{"formula": "α-cristobalite SiO2(101) terminated by 4.9 non-geminal single silanol groups per nm²", "case": "reaction O-Hf(C5H5)(NMe2)2* + NH3 → O-Hf(NH2)(NMe2)2* + CpH (co-reactant's ligand exchange; following O-H* + HfCp(NMe2)3 → O-Hf(C5H5)(NMe2)2* + HNMe2; the grafted Hf is bonded to one O of the surface), surface cell area 1.63 nm²", "xc": "r2SCAN+rVV10", "transition-state interatomic distance of the H–C bond made in the reaction [Å]": 1.32, "transition-state interatomic distance of the Hf–N bond made in the reaction [Å]": 2.15, "R(N-H) in the transition-state geometry, bond broken [Å]": 1.43, "TS bond length r(Hf–C), shortest of 5 bonds broken in the reaction [Å]": 4.05, "length of the longest of 5 scissile Hf–C bonds in the TS geometry [Å]": 4.35, "lower bound on the imaginary mode frequency at the first-order saddle point [cm⁻¹]": 876}